Computed values

r2SCAN+rVV10 predicts that K on Ga's site in GaAlSb2 in P-4m2 (an ordered alloy) has a minimum K–Sb interatomic distance in charge state 0 of 3.08 Å, a magnitude of the K displacement from its lattice site for defect charge 0 of 1.13 Å, a minimum K–Sb interatomic distance in charge state -2 of 3.08 Å and a magnitude of the K displacement from its lattice site for defect charge -2 of 1.25 Å.